1. Au2ScLuO6 in P2/m, No. 10, ε_biax = +4.5% in the (100) plane: r²SCAN calculated Eg 0.2 eV
2. AlIn2ScN4 in Cmmm, No. 65: mBJ calculated Eg 2.1 eV
3. Ti3ZrHf2N6 in C2/m, No. 12, uniaxial strain ∥ [100]: -1.6%: rev-vdW-DF2 calculated Eg 0.0 eV
4. SnGePb in P3m1, No. 156: HSE calculated Eg 0.0 eV